Calculated properties

Q: What does r2SCAN+rVV10 give for monoclinic K2ZrTe3 in #14?
A: The V/N is 35.6 Å^3/atom.

Q: What does r2SCAN+rVV10 give for RhTe2 in Pa-3?
A: The net magnetization is 0.00 μ_B/atom.

Task: estimate the GGA-PBEsol result for the (110) surface of cubic TaZn3 in #221.
Answer: surface energy 2.31 J/m²

Q: What does r2SCAN+rVV10 give for CdBeS2 in Pna21?
A: The shear modulus is 34 GPa and the tensile modulus is 89 GPa.

Task: estimate the HSE06+D3 result for rhombohedral LuW7S16 in #160.
Answer: calculated band-gap energy 0.00 eV

Q: What does r2SCAN meta-GGA give for monoclinic Ca3HfSi2O9 in #14?
A: The E_f is -3.42 eV per atom.

Q: What does r2SCAN+rVV10 give for monoclinic AgCd2GaSe4 in #8?
A: The mass density is 5.64 g/cc, the energy above the convex hull of competing phases is 50 meV per atom and the cohesive energy of the solid is 3.03 eV per atom.
Measurements on AgCd2GaSe4 (orthorhombic wurtzite superstructure) find a density of 5.763 g/cm³ (calculated from lattice parameters).

Q: What does DD-r2SCANH with spin-orbit coupling give for rhombohedral CdGa4As4Se in #160?
A: The excess of the smallest direct bandgap over the fundamental bandgap at the DD-r2SCANH level is 0.00 eV.

Task: estimate the HSE06 hybrid DFT result for cubic Ni16ScTi7O32 in #215 (remark: the magnetic order is undecided).
Answer: site magnetic moment (max.) 1.71 μ_B, spontaneous magnetization 0.02 T and FM stabilisation energy against the most favourable competing order -2 meV per magnetic atom

Task: estimate the r2SCAN meta-GGA result for cubic PtIn6Ga2O8 in #225.
Answer: K_0 144 GPa

Q: What does r2SCAN meta-GGA give for the (111) surface of WRu3 in Pm-3m?
A: The workfunction is 4.83 eV.

Q: What does r2SCAN+U+rVV10 give for rhombohedral La2MgNiO6 in #148?
A: The mass density is 6.72 g/cc and the energy above the convex hull of competing phases is -18 meV per atom.